First-principles data

According to DFT-r2SCAN, an In atom (bonded to 6 O; 3.70 Å from the defect) at interstitial H (charge -1; as H on metal; nearest metals In at 1.8 Å, In at 2.1 Å, In at 2.8 Å, In at 2.8 Å and In at 2.8 Å) in a-In–Ga–Zn–O with cation ratio In:Ga:Zn = 10:1:1 (remark: not checked against measurements; a learned potential made the glass; usually not the lowest form at this charge; without the cell's charged background, about 0.2 eV higher per unit of positive charge; with the core hole its sign may differ) has an initial-state In 1s core-level binding energy shift relative to the In average in the defect-free film of -0.05 eV and an initial-state chemical shift of the In 1s XPS binding energy from the same atom's defect-free value of 0.02 eV.
According to ωB97X-D3(BJ), gaseous CuCp(OH)⁺ (triplet, cation of: (cyclopentadienyl)(hydroxo)copper) has a length of the shortest bond between central Cu and ligand C of 2.215 Å, a longest Cu–C distance from the central atom to a ligand of 2.252 Å, a R_Cu–O of 1.740 Å and an angle at Cu between the Cp ring center and O of 177 deg.
At the HSE06 + Boltzmann transport with a constant mean free path level, Ni4LaB (P6/mmm) (relaxed using the r2SCAN functional) (remark: the same calculation in r2SCAN missed its lab check; so anisotropic that a polycrystal's value can lie far from the mean) shows a n_H(295 K) from the magnitude of the mean Hall coefficient of 1.53 ×10²² cm⁻³ and a Hall mobility at 295 K divided by the mean free path in nm of 2.25 cm²/(V s).
At the DD-PBE0 on r2SCAN geometries level, zinc interstitial in hydrogenated SiCN glass, 21 at.% hydrogen (total charge +2, E_F halfway between the band edges, sample mean over cells with the metal at each cell's lowest-energy site) (remark: not checked against measurements; the glass is a bond-switching model; the guest binds to a flaw of the glass in some cells; the glass settled further in some cells) shows a solution energy (atomic Zn reference) of 0.38 eV.
At the r2SCAN+rVV10//rev-vdW-DF2 level, the surface step CH2CH(C)O* + O* → CHCH(C)O* + OH* on the (211) face of rhodium (remark: not checked against measurements; the slab's lower magnetic state isn't used) shows an energy change of the surface reaction, each species adsorbed on its own of 0.04 eV.
At the ωB97M-V//ωB97X-D3(BJ) level, gaseous Zn(SiH3) (name: (silyl)zinc) (remark: not checked against measurements) shows a vertical ionization energy of 7.04 eV, an adiabatic ionisation potential (AIP) of 6.80 eV, an EA_v of 1.00 eV, an adiabatic EA of 1.30 eV and an anion vertical electron detachment energy (VEDE) of 1.58 eV.
According to rev-vdW-DF2, the CHCCH adsorbate on Mo(110) (remark: this method missed its lab check) has a formation energy relative to CH4(g) and H2(g) of 2.00 eV.
According to transition-state theory on RPBE//r2SCAN+rVV10, the reaction GeH4(g) → GeH3* + H* (dissociative adsorption) at two neighbouring rebonded atoms at a step's foot (bare Si and bare Si) on otherwise H-covered Si(001)-2×1 with rebonded SB steps (4.73 nm² cell) (remark: r2SCAN+rVV10 missed its lab check on barriers) has a log10 of the gas-surface reaction rate in s⁻¹ per free site at a reactant gas pressure of 1 Torr and 400 °C of 1.2, a log10 of the gas-surface reaction rate in s⁻¹ per free site at a reactant gas pressure of 1 Torr and 600 °C of 1.6, a log10 of the gas-surface reaction rate in s⁻¹ per free site at a reactant gas pressure of 1 Torr and 800 °C of 1.9 and a log10 of the gas-surface reaction rate in s⁻¹ per free site at a reactant gas pressure of 1 Torr and 1000 °C of 2.2.
According to transition-state theory on rev-vdW-DF2//r2SCAN+rVV10, MoCl5 adsorbed on bare noncrystalline Al2O3 (in-plane cell area 1.11 nm², pressure of the gas 10 Pa) (remark: this method missed its lab check on desorption; one patch of a glass that a learned potential made; the adsorbed molecule has a nearly broken bond) has a log10 of the fractional coverage of physisorbed or chemisorbed intact molecules in equilibrium with the gas at 250 °C, not counting reactions of 0.0.
According to optB88-vdW on rev-vdW-DF2 geometries, an ordered monolayer of the phosphonic acid C4H11O3P (R-PO(OH)2 → RPO3H* + H*, R = butyl, H* on a surface anion) on bare wurtzite ZnO(10-10) (1-molecule cell, 2.98 molecules/nm²) (remark: not checked against measurements) has an energy of reaction per attached molecule starting from the unfunctionalised substrate and the gas (negative if downhill) of -3.79 eV.
At the PBEsol on r2SCAN geometries level, the embedded four-layer slab with cubic stacking on (0001) in BeO (P63mc) (both boundaries taken together) (remark: not checked against measurements) shows a planar fault energy of 144 mJ/m².
According to RPBE, the Al vacancy on Al-terminated A15 Mo3Al(110) (without reconstruction, thermodynamically most stable termination) (remark: not checked against measurements; uses lower magnetic states in which it wasn't relaxed; this ideal face wouldn't be stable in equilibrium) has an effective formation energy (stoichiometric bulk reference, 300 °C) of 1.24 eV.